{"compound": "amine-functionalized monoclinic HfO2(001) bearing 3.8 bridging NH2 and 3.8 bridging OH groups per square nanometer", "system": "C atom (in C6H18HfN3; bonded to 3 H and N; one of 6 alike) of the adsorbed product of the step N-H* + Hf(NMe2)4 → N-Hf(NMe2)3* + HNMe2, adsorbed at an areal density of 0.95/nm²", "method": "HSE06 ΔSCF on r²SCAN+rVV10 geometries", "remark": "its lab check passed, but had no case like this; the surface is metastable, as it has a lower form; the product may have lower forms", "core-level C 1s binding energy (from the vacuum level of the adsorbate-free surface, calibrated to one measured line) [eV]": 289.78}
{"compound": "F/Si(100)-(2×1) (1 ML, one F per dimer atom)", "system": "C atom (in C2H5; bonded to 2 H and C, and to Si of the surface) of reacted GaEt3 (split into C4H10FGa (with F from the slab, with no bond to the surface) and C2H5 (on Si)), adsorbed at an areal density of 0.85/nm²", "method": "r²SCAN ΔSCF on r²SCAN+rVV10 geometries", "remark": "its lab check passed, but had no case like this; other products may be lower", "core-level C 1s binding energy (from the vacuum level of the adsorbate-free surface, calibrated to one measured line) [eV]": 290.05}
{"compound": "Al2O3(0001) (α phase, clean surface)", "system": "C atom (bonded to H and 2 C; one of 5 alike) of intact adsorbed benzene, adsorbed at an areal density of 0.73/nm²", "method": "PBEsol ΔSCF on r²SCAN+rVV10 geometries", "core-level C 1s binding energy (from the vacuum level of the adsorbate-free surface, calibrated to one measured line) [eV]": 290.41}
{"compound": "amorphous SiO2 with 4.1 OH per nm²", "system": "C atom (in C3H7Cl2Si; bonded to 3 H and C) of the adsorbed product of the step O-H* + Si(nPr)Cl3 → O-Si(nPr)Cl2* + HCl, coverage 0.69 per nm²", "method": "HSE06 ΔSCF on r²SCAN+rVV10 geometries", "remark": "its lab check passed, but had no case like this; one small patch, and a learned potential made the glass; the surface is metastable, as it has a lower form; the product may have lower forms", "core-level C 1s binding energy (from the vacuum level of the adsorbate-free surface, calibrated to one measured line) [eV]": 290.09}
{"compound": "OH-terminated amorphous InGaZnO4 (6.9 OH nm⁻²)", "system": "C atom (in C2H5Zn; bonded to 3 H and C) of the adsorbed product of the step O-H* + ZnEt2 → O-ZnEt* + C2H6, adsorbed at an areal density of 0.86/nm²", "method": "HSE06 ΔSCF on r²SCAN+rVV10 geometries", "remark": "its lab check passed, but had no case like this; one small patch, and a learned potential made the glass; the surface is metastable, as it has a lower form; the product may have lower forms", "core-level C 1s binding energy (from the vacuum level of the adsorbate-free surface, calibrated to one measured line) [eV]": 289.44}
{"compound": "clean (0001) surface of ruthenium", "system": "C atom (bonded to 3 C and Pt) of intact adsorbed Pt(MeCp)Me3, adsorbed at an areal density of 0.99/nm²", "method": "PBEsol ΔSCF on r²SCAN+rVV10 geometries", "remark": "its lab check passed, but had no case like this; partly dissociated, with a bond stretched by over 18%; at best metastable, as a reacted form is lower", "core-level C 1s binding energy (from the Fermi level, calibrated to one measured line) [eV]": 284.60}
{"compound": "bare Ir(111)", "system": "C atom (bonded to H and 2 C, and to Ir of the surface) of intact adsorbed hexafluoroacetylacetone (enol), coverage 0.98 per nm²", "method": "r²SCAN ΔSCF on r²SCAN+rVV10 geometries", "remark": "its lab check passed, but had no case like this", "core-level C 1s binding energy (from the Fermi level, calibrated to one measured line) [eV]": 284.35}
{"compound": "clean NiSi(010) surface (indexed in Pnma with b as the shortest axis)", "system": "C atom (bonded to 3 H and Si; one of 3 alike) of intact adsorbed SiMe3Cl, adsorbed at an areal density of 0.89/nm²", "method": "RPBE ΔSCF on r²SCAN+rVV10 geometries", "remark": "its lab check passed, but had no case like this; the thin slab distorts; the surface is metastable, as it has a lower form; at best metastable, as a reacted form is lower; the hole is probably overscreened in this small cell", "core-level C 1s binding energy (from the Fermi level, calibrated to one measured line) [eV]": 284.61}
{"compound": "bare Cu(111)", "system": "C atom (bonded to H and 2 N; C-N 1.32 to 1.34 Å) of intact adsorbed 1,2,4-triazole, coverage 1.14 per nm²", "method": "r²SCAN ΔSCF on r²SCAN+rVV10 geometries", "remark": "its lab check passed, but had no case like this; a charge-transfer final state, so the main line may lie higher", "core-level C 1s binding energy (from the Fermi level, calibrated to one measured line) [eV]": 286.56}
{"compound": "clean (110) surface of molybdenum", "system": "C atom (bonded to 3 H and C) of intact adsorbed EtI, adsorbed at an areal density of 0.89/nm²", "method": "PBEsol ΔSCF on r²SCAN+rVV10 geometries", "remark": "its lab check passed, but had no case like this; at best metastable, as a reacted form is lower", "core-level C 1s binding energy (from the Fermi level, calibrated to one measured line) [eV]": 284.62}
{"compound": "(100)-oriented Si0.5Ge0.5 in the 2×1 dimer reconstruction with one chemisorbed H at every dimer atom", "system": "C atom (in C2H6Al; bonded to 3 H and Al; one of 2 alike) of reacted AlMe3 (split into C2H6Al (on Ge) and CH3 (on Si)), adsorbed at an areal density of 0.82/nm²", "method": "HSE06 ΔSCF on r²SCAN+rVV10 geometries", "remark": "its lab check passed, but had no case like this; one random arrangement of the alloy; other products may be lower", "core-level C 1s binding energy (from the vacuum level of the adsorbate-free surface, calibrated to one measured line) [eV]": 288.12}
{"compound": "bare (110) face of RuAl", "system": "C atom (in C8H24N4Ta; bonded to 3 H and N; one of 8 alike) of reacted Ta(NMe2)5 (split into C8H24N4Ta (on Al and Ru), C2H5N (on Al and Ru) and H (on Ru)), adsorbed at an areal density of 1.00/nm²", "method": "RPBE ΔSCF on r²SCAN+rVV10 geometries", "remark": "its lab check passed, but had no case like this; other products may be lower", "core-level C 1s binding energy (from the Fermi level, calibrated to one measured line) [eV]": 285.45}
{"compound": "amorphous Si3N4 with 4.3 NH2 and 4.3 NH per nm²", "system": "C atom (in C9H10O2Ru; bonded to O and Ru, and to N of the surface) of reacted RuCpEt(CO)2 (inserted into a surface Si-N bond), coverage 0.86 per nm²", "method": "HSE06 ΔSCF on r²SCAN+rVV10 geometries", "remark": "its lab check passed, but had no case like this; one small patch, and a learned potential made the glass; the surface is metastable, as it has a lower form; other products may be lower", "core-level C 1s binding energy (from the vacuum level of the adsorbate-free surface, calibrated to one measured line) [eV]": 290.71}